amorphous In-Ga-Zn-O (In:Ga:Zn = 1:3:6), In atom (bonded to 5 O; 2.68 Å from the defect) at interstitial H (charge +1; as a hydroxyl; nearest metals Zn at 2.5 Å, Zn at 2.5 Å, In at 2.7 Å, Ga at 2.9 Å and Zn at 3.0 Å) by HSE06 on r2SCAN geometries (remark: such values missed their lab check, which had only other elements; a learned potential made the glass; the structure isn't a minimum in HSE06) => quadrupole coupling C_Q of ¹¹⁵In 170 MHz
gas-phase dissociative ionization e⁻ + IrCp(chd) → Ir(chd) + Cp⁺ + 2 e⁻, chd: 1,3-cyclohexadiene by ωB97M-V//ωB97X-D3(BJ) (remark: not checked against measurements) => thermochemical threshold energy at 0 K 13.89 eV
bare Rh(111), C atom (in CH3In; bonded to 3 H and In) of reacted InMe3 (split into CH3In (on Rh) and 2 × CH3 (on Rh)), coverage 1.01 per nm² by PBEsol ΔSCF on r2SCAN+rVV10 geometries (remark: not checked against measurements; other products may be lower; a charge-transfer final state, so the main line may lie higher) => core-level C 1s binding-energy shift (relative to C bonded to 3 H and In in gaseous InMe3, after adding the adsorbate-free surface's work function) -0.37 eV
WSi2 (tungsten disilicide) [I4/mmm], (001) slab, outer planes as cut: W/Si/Si/W at depths of 0.0/1.3/2.6/3.9 Å, axes: 3.2 × 3.2 × 7.9 Å by RPBE//rev-vdW-DF2 (remark: not checked against measurements) => work function 4.20 eV [lab value: WSi2 (I4/mmm): work function 4.7 eV (approximate mid-value of reported values)]
InF3(01-12), reaction In* + 3 F* + 2 Sn(acac)2(g) → In vacancy + InF(acac)2(g) + 2 SnF(acac)(g) at a top In atom (originally bonded to 6 F), 1.17 nm² cell by r2SCAN+rVV10 (remark: this method missed its lab check on which materials etch) => overall reaction energy per atom removed 3.27 eV
MoF6 adsorbed on Mo(110) precovered with 5.3 H per nm², 1.12 nm² cell by rev-vdW-DF2 => net Bader charge on the adsorbate -1.34 e, work function change on adsorption 0.84 eV, highest harmonic wavenumber of the adsorbate 677 cm-1
α-quartz SiO2(0001) with 9.7 geminal silanols per nm², etch step (*O)2Si(OH)2 + H2O(g) + NH3(g) → (*O)Si(OH)3 + *OH + NH3(g) (H2O breaking the Si-O back bond, with NH3 as the proton's relay), 1.44 nm² cell by r2SCAN+rVV10 (remark: this method missed its lab check on barriers) => activation barrier (from the adsorbed state) 1.23 eV, transition-state energy (relative to the separated reactants) 0.06 eV, reverse barrier (from the adsorbed products) 0.11 eV
hydroxylated monoclinic ZrO2(-111), with 4.5 bridging OH per nm², reaction OH* + aniline → NHPh* + H2O, 1.33 nm² cell, gas at 10 Pa by transition-state theory on r2SCAN+rVV10 (remark: not checked against measurements) => Arrhenius activation energy of desorption of the gaseous product (250 °C) 1.17 eV, log10 of the prefactor of desorption of the gaseous product in s⁻¹ (250 °C) 16.9, log10 of the rate constant of desorption of the gaseous product in s⁻¹ (250 °C) 5.5
amorphous In2O3, In atom (bonded to 6 O; 3.73 Å from the defect) at interstitial H (charge -1; as H on metal; nearest metals In at 1.8 Å, In at 2.0 Å, In at 2.5 Å, In at 3.3 Å and In at 3.7 Å) by DFT-r2SCAN (remark: such values missed their lab check, which had only other elements; a learned potential made the glass; usually not the lowest form at this charge) => quadrupole coupling C_Q of ¹¹⁵In 286 MHz, field-gradient asymmetry η 0.61
monoclinic hafnia, iron-for-hafnium substitution (Fe_{Hf}), charge 0, spin 2, about C1 symmetry, nucleus: Fe with 6 O at 1.82 to 2.26 Å, part of the defect and with the most spin by DFT-HSE06 (remark: transition-metal guests' couplings missed their lab check; the ground state is unsure; the orbital term is left out, and may be large) => principal ⁵⁷Fe hyperfine value (smallest in size) -11.1 MHz, principal ⁵⁷Fe hyperfine value (middle in size) -18.6 MHz, principal ⁵⁷Fe hyperfine value (largest in size) -19.9 MHz, core-polarization part of the isotropic ⁵⁷Fe hyperfine coupling -32.6 MHz
transition state of the gas-phase abstraction Rh(Me-amd)(CO)2 + H → Rh(CH3NC(CH2)NCH3)(CO)2 + H2, doublet path; Me-amd: N,N'-dimethylacetamidinate by ωB97X-D3(BJ) => C-H distance (breaking bond) 1.34 Å, C-H Mayer bond order (breaking bond) 0.49, H-H distance (forming bond) 0.95 Å, H-H Mayer bond order (forming bond) 0.51
reaction Ir(CH2CHCH2)3(g) + 51/2 H2O2(g) → Ir(s) + 9 CO2(g) + 33 H2O(g) by r2SCAN+rVV10//rev-vdW-DF2 (remark: this method missed its lab check, putting depositions too far uphill) => electronic reaction energy -83.48 eV, reaction free energy with each gas at 1 bar (200 °C) -93.96 eV, reaction free energy with each gas at 1 bar (300 °C) -96.04 eV, reaction free energy with each gas at 1 bar (400 °C) -98.06 eV
amorphous Ga2O3, O atom (bonded to 3 Ga at 1.87 to 1.96 Å), defect-free, quenched sample 3 by LAK on r2SCAN geometries (remark: such values missed their lab check; a learned potential made the glass) => quadrupole coupling C_Q of ¹⁷O 4.27 MHz
H3PO4-mediated hydrolytic scission of the Si–O bond in aqueous Si(OH)3-OGa(OH)2(H2O) (a molecular model of gallium silicate), 3 further explicit waters, etchant at 1 mol/L, associative path by PBE0-D3(BJ)/SMD//B3LYP-D4 (remark: this method missed its lab check; the metal has fewer neighbors than in many solids, so may react far more easily than its film; the metal may hold too few waters; forms with a further bridge, which can be much lower, were left out) => Gibbs energy barrier at 25 °C (largest rise from the reactants or any minimum reached first) 82.7 kJ/mol, log10 of the Eyring rate per bond in s⁻¹ (25 °C, 1 mol/L of etchant) -1.7
SiC surface species on a NiSi2(111) slab with silicon termination by rev-vdW-DF2 => net Bader charge on the adsorbate -0.96 e, work function change on adsorption (one adsorbate per 1.15 nm²) 0.04 eV, highest harmonic wavenumber of the adsorbate 1035 cm-1
interstitial O in amorphous InGaZnO4 (cooling rate of 270 × 10¹² K/s), at a site where it rests at charge 0 as a peroxide ion, with O bonded to Ga at 1.98 Å, Ga at 2.12 Å, and O bonded to In at 2.09 Å, In at 2.22 Å, Fermi level at the conduction band minimum, against ½O2 by HISS (remark: a learned potential made the glass; not checked against measurements, and a related check on crystals missed; a single hole may be bound too weakly; one site in one model; a lower form of another sort isn't counted) => formation energy (charge -1) -0.23 eV